Calculated properties

According to DFT-r2SCAN, Hg$_2$CdZn$_2$Se$_2$Te$_3$ (No. 1) has a unit-cell edge length a of 7.596 Å, a b-axis length of 8.837 Å, a unit-cell parameter c of 9.829 Å, a mass density of 6.545 g/cm³, a mean nearest-neighbor separation of 2.600 Å and an average bond length from Cd to its 4 closest atoms of 2.793 Å.